Q: What does PBEsol ΔSCF on r²SCAN+rVV10 geometries give for a surface Mo atom (bonded to 10 Mo, and to O of the adsorbate; level with the adsorbate-free surface's top heavy atom; one of 2 alike) beside reacted SO2 (split into 2 × O (on Mo) and S (on Mo)) on bare Mo(110) slab (coverage 0.89 × 10¹⁴ cm⁻²) (remark: other products may be lower)?
A: The Mo 3d5/2 core-level binding energy relative to EF (calibrated against one experimental peak) is 227.84 eV and the Mo 3d5/2 binding energy shift relative to the substrate peak is -0.05 eV.